First-principles data

Within r²SCAN+rVV10, a surface N atom (bonded to 5 Ti, and to Si of the adsorbate; 0.2 Å above the adsorbate-free surface's top heavy atom) beside the adsorbed product of the step Si2H6 → SiH3* + SiH3* on clean (100) surface of TiN (θ = 0.86 nm⁻²) (remark: the product may have lower forms) is found to have a shortest bond length N-Ti of 2.23 Å, a longest bond length N-Ti of 2.27 Å and a bond length N-Si (to the adsorbate) of 1.72 Å.